Computed values

At the DFT-r2SCAN level, tetragonal Rh5Ni2 (space group I4/mmm, tetragonal) (at 2 GPa) shows a density of states N(E) averaged over approximately E_F ± 0.2 eV of 1.302 states/eV per atom, a spin polarisation near the Fermi level of -16.48 % and a maximum local spin moment of 0.799 Bohr magnetons. At the DFT-r2SCAN level, tetragonal AgBi2PSe2 (space group I-4m2, tetragonal) shows a density of states N(E) averaged over approximately E_F ± 0.2 eV of 0.236 states/eV per atom. According to DFT-PBEsol, tetragonal Nb2Mo5 (space group I4/mmm, tetragonal) (uniaxially strained by +1.6% along [110], zero transverse strain) has a density of states N(E) averaged over approximately E_F ± 0.2 eV of 0.540 states/eV per atom, an E_strained − E_unstrained of 4.787 meV per atom and a longitudinal stress in uniaxial tension (+) or compression (−) of 5.798 GPa. According to DFT-PBEsol, Cs2IrF6 (space group Fm-3m) (+2% biaxial strain in the (111) plane) has a density of states N(E) averaged over approximately E_F ± 0.2 eV of 0.909 states/eV per atom, a spin polarisation near the Fermi level of -99.54 %, a maximum local spin moment of 0.490 Bohr magnetons, an E_strained − E_unstrained of 1.083 meV per atom and a ⟨σ_∥⟩ (tension positive) of 0.436 GPa. At the DFT-PBEsol level, rhombohedral Mg4HgTe5 (space group R-3m, rhombohedral) (at 4 GPa) shows a density of states N(E) averaged over approximately E_F ± 0.2 eV of 0.214 states/eV per atom. At the OFR2 level, rhombohedral Ti2CoPtSi2 (space group R3m, rhombohedral) (lattice fixed to that of Ti2CoNiSi2) shows a density of states N(E) averaged over approximately E_F ± 0.2 eV of 0.515 states/eV per atom. According to vdW-DF3-opt2, La2Au6Si (space group P-3m1) has a density of states N(E) averaged over approximately E_F ± 0.2 eV of 0.475 states/eV per atom. At the DFT-HSE06 level, cubic Au (space group Fm-3m, cubic) (+2.4% uniaxial deformation along [110]) shows a density of states N(E) averaged over approximately E_F ± 0.2 eV of 0.230 states/eV per atom and a mean Fermi velocity ⟨v_F⟩ of 16.64 10⁵ m/s. At the r2SCAN+rVV10 level, rhombohedral AgCS3 (space group R-3c, rhombohedral) shows a density of states N(E) averaged over approximately E_F ± 0.2 eV of 0.404 states/eV per atom. According to DFT (LDA), monoclinic LaRuSnSi (space group P21/m, monoclinic) has a density of states N(E) averaged over approximately E_F ± 0.2 eV of 0.389 states/eV per atom. At the DFT-r2SCAN level, γ-MoC shows a density of states N(E) averaged over approximately E_F ± 0.2 eV of 0.197 states/eV per atom, a mean Fermi velocity ⟨v_F⟩ of 5.815 10⁵ m/s, a Voigt–Reuss–Hill shear modulus of 249.5 GPa, a Hill Young's modulus E_H of 609.0 GPa, a single-crystal elastic constant C11 of 639.8 GPa and a single-crystal elastic constant C12 of 226.2 GPa. At the DFT-HSE06 level, monoclinic Pb3CdBi (space group P21/m, monoclinic) shows a density of states N(E) averaged over approximately E_F ± 0.2 eV of 0.404 states/eV per atom, a Voigt–Reuss–Hill shear modulus of 7.61 GPa, a Hill Young's modulus E_H of 21.07 GPa, a VRH Poisson's ratio of 0.385, a longitudinal wave speed c_L in a polycrystal of 1.980 km s⁻¹ and a transverse wave speed c_T in a polycrystalline solid of 0.858 km s⁻¹.